| formula | symmetry | case | theory | remark | result | observed |
|---|---|---|---|---|---|---|
| NbSnTe4 | P3m1 | - | PBE+D3(BJ) | - | D_calc 7.132 g/cm^3; average nearest-neighbor distance 2.868 Å; unit-cell edge length a 3.828 Å; cell length c 13.24 Å; Nb-site bond length averaged over the 6 nearest neighbours 2.823 Å | - |
| HfPtS4 | P2/m | - | PBE+D3(BJ) | - | D_calc 7.035 g/cm^3; average nearest-neighbor distance 2.441 Å; unit-cell edge length a 5.633 Å; lattice constant b 3.589 Å; cell length c 5.862 Å; lattice parameter β (conventional cell) 92.30 deg | - |
| β-Bi2O3 | - | - | r2SCAN meta-GGA | doubtful | D_calc 8.924 g/cm^3 | density 9.17 g/cm³ (β, metastable phase) |
| MoHf2C3 | P6_3mc | - | DFT (PBEsol) | - | D_calc 9.469 g/cm^3; average nearest-neighbor distance 2.055 Å; unit-cell edge length a 3.560 Å; cell length c 15.63 Å; Hf-site bond length averaged over the 4 nearest neighbours 2.164 Å | - |
| NaLi2CuO2 | I4mm | - | DFT (PBEsol) | - | D_calc 3.166 g/cm^3; average nearest-neighbor distance 1.930 Å; unit-cell edge length a 3.616 Å; cell length c 10.62 Å; Na-site bond length averaged over the 13 nearest neighbours 2.660 Å | - |
| Mn3S2Se | I-4m2 | spins alternating (100) planes | DFT (PBE) | - | D_calc 3.918 g/cm^3; average nearest-neighbor distance 2.395 Å | - |
| LaPbAlTiO6 | P4/nmm | - | r2SCAN meta-GGA | - | D_calc 7.421 g/cm^3; average nearest-neighbor distance 2.067 Å; unit-cell edge length a 5.477 Å; cell length c 7.714 Å | - |
| In2NP | P-3m1 | - | rev-vdW-DF2 | - | D_calc 6.707 g/cm^3; average nearest-neighbor distance 2.507 Å; unit-cell edge length a 3.435 Å; cell length c 6.654 Å; In-site bond length averaged over the 3 nearest neighbours 2.416 Å | - |